| formula | system | theory | remark | stable charge state q for any E_F in the a-InGaZnO4 gap [e] |
|---|---|---|---|---|
| O vacancy with added Cl near the amorphous SiO2/amorphous InGaZnO4 interface (model 2) | 0.4 Å deep in a-SiO2, measured from interface 1 | r²SCAN | one site in one model; shallow levels aren't counted; includes a wider rearrangement of the stack | 1 |
| V_O–F complex near the a-Al2O3/a-InGaZnO4 interface | 1.5 Å deep in a-InGaZnO4, measured from interface 1 | r²SCAN | one site in one model; shallow levels aren't counted | 1 |
| an O vacancy with added F near the interface of amorphous HfO2 on amorphous InGaZnO4 | 1.9 Å into the amorphous HfO2 from interface 1 | r²SCAN | one site in one model; shallow levels aren't counted | 1 |